| formula | symmetry | system | theory | remark | result |
|---|---|---|---|---|---|
| VRh8 | - | (100) film, about 8 Å thick ({110} on the underlying cubic axes), with Ir for the outermost Rh | PBEsol | - | DOS near EF (about ±0.2 eV) 1.220 states/eV per atom |
| Mn8Os2SiGe | C2/m | - | r2SCAN | doubtful: the cell and its end members may not have kept one structure | ΔE_mix vs. Cmmm Mn4OsGe and Cmmm Mn4OsSi 2.125 meV per atom |
| D019 Ni3In(0001) surface | - | 8.3 Å thick film | r2SCAN | doubtful | total magnetic moment per atom 0.28 Bohr magnetons per atom |
| Mo4S2Se3Te3 | P1 | I substituting for Te (site 2 of 3), 1 in 6 | r2SCAN+D3(BJ) | - | lattice parameter along the a axis 3.352 Å; lattice constant b 5.767 Å; unit cell dimension c 13.86 Å; mean dopant-site bond length (CN = 3) 2.789 Å; change in cell volume per atom -0.095 % |
| orthorhombic Co5Cu7 | No. 65 | - | r2SCAN | - | volume 11.3 Å^3/atom |
| NbGa5Se9 | P1 | close pair | r2SCAN+D3(BJ) | doubtful: it includes the strain energy of another functional's geometry | pair interaction energy (negative = attractive) -0.723 eV |
| orthorhombic ordered Sc2PSe0.75S0.25 | No. 42 | - | r2SCAN+rVV10 | doubtful: it includes the strain energy of another functional's geometry | ΔEf -1.92 eV atom⁻¹ |
| tetragonal ordered Mg0.5Zn0.5Sc | No. 99 | - | HSE06 | - | DOS near EF (about ±0.4 eV) 0.650 states/eV per atom |
| Ir7Rh3 | C2/m | (010) surface, 3.8 Å film | LDA | - | DOS near EF (about ±0.2 eV) 2.024 states/eV per atom |
| tetragonal Fe7Ir | No. 139 | - | r2SCAN | - | lattice parameter along the a axis 4.118 Å; unit cell dimension c 11.55 Å |
| rhombohedral V2Mo2Al3 | No. 166 | W incorporated on the Mo sublattice (W(Mo)), sublattice concentration 1/8 | r2SCAN+D3(BJ)+SOC | - | DOS near EF (about ±0.4 eV) 0.572 states/eV per atom |
| rhombohedral Ni6Zn8Ga | No. 148 | - | PET-OMat-S (machine-learned potential) | - | lowest optical-branch frequency at the BZ center (negative for an imaginary mode) 38.56 1/cm |
| L12 Pd3Sn | Pm-3m | Cr substituting for Sn, 1 in 8 | LDA | doubtful: the moment doesn't fit the electron count, so bands are partly filled on this k-mesh | total spin moment per cell 3.366 μ_B; largest local magnetic moment (spin contribution) 3.003 μ_B |
| orthorhombic ordered BaS0.2Se0.8(1 0 0) surface | No. 71 | 4.6 Å thick film | HSE06 | - | avg. NN distance rNN 3.087 Å; geometric slab thickness excluding atomic radii 8.183 Å; shortest interatomic distance d_min 2.996 Å |
| orthorhombic FeCo2PtNi4 | No. 47 | Zn incorporated on the Fe sublattice (Zn(Fe)), sublattice concentration 1/4 | SevenNet-0 (machine-learned potential) | - | energy of substitution -0.29 eV |
| monoclinic MoW6Al | No. 12 | - | r2SCAN | - | DOS near EF (about ±0.4 eV) 0.521 states/eV per atom |
| monoclinic CaAg6Al6 | No. 12 | neutral vacant Ag site (Va(Ag)) (site 2 of 3), pure-element reservoirs, 26-atom supercell | optB88-vdW | doubtful: it includes the strain energy of another functional's geometry | defect formation enthalpy ΔHf 0.71 eV |
| TiNb2Ga2 | - | (100) film, about 14 Å thick (on the ordered crystal's own axes), with Al for the outermost Ga | HSE06 | - | DOS near EF (about ±0.2 eV) 0.392 states/eV per atom; spin polarization P close to the Fermi level 0.69 %; largest local magnetic moment (spin contribution) 0.747 μ_B |
| orthorhombic NbFeGe(0 1 0) surface | No. 62 | 3.8 Å thick film | HSE12s | - | DOS near EF (about ±0.2 eV) 0.567 states/eV per atom |
| monoclinic Mn2Ag2AsS6(1 1 0) surface | No. 12 | 10.1 Å thick film | LDA | not the ground state | total magnetic moment per atom 0.52 Bohr magnetons per atom |
| monoclinic K2LiBP2 | No. 12 | - | PBEsol | - | conduction-band effective mass 0.74 m₀ |
| trigonal CuGe4 | No. 152 | - | r2SCAN+rVV10 | - | ΔEf 0.30 eV atom⁻¹ |
| tetragonal B5N4P(1 0 0) surface | No. 82 | 12.1 Å thick film | r2SCAN+D4 | - | electron affinity (EA) 4.48 eV |
| orthorhombic MgGeN2 | Pna21 | Se substituting for Mg, 1 in 8 | HSE06 | doubtful: a label or description may not fit the structure that was computed | mean dopant-site bond length (CN = 4) 2.303 Å |